Computed values

When Ti₂Te₂S (space group P2₁/m, no. 11) is calculated with DFT (r2SCAN), the shear modulus is 27.5 GPa, the Young's modulus is 68.8 GPa, the Poisson ratio is 0.25, the density is 5.42 g/cm³, the hydrostatic bulk modulus is 45.2 GPa and the universal anisotropy index is 1.6. When manganese(II) selenite (space group Pnma, no. 62) is calculated with r2SCAN+U, the shear modulus is 42.8 GPa, the Young's modulus is 111 GPa, the Poisson ratio is 0.29, the density is 4.87 g/cm³, the hydrostatic bulk modulus is 87.2 GPa and the universal anisotropy index is 0.31. We ran DFT (r2SCAN) on AgMn₂S₄ (silver manganese sulfide) (space group Fd3̄m, no. 227) and found that its shear modulus is 18.6 GPa, its Young's modulus is 51.8 GPa, its Poisson ratio is 0.39, its density is 4.32 g/cm³, its hydrostatic bulk modulus is 78.9 GPa and its universal anisotropy index is 2.4. When the Ti-Co-Sn compound TiCo₆Sn₆ (space group P6/mmm, no. 191) is calculated with DFT (r2SCAN), the shear modulus is 66.8 GPa, the Young's modulus is 171 GPa, the Poisson ratio is 0.28, the density is 8.90 g/cm³, the hydrostatic bulk modulus is 130 GPa and the universal anisotropy index is 0.26.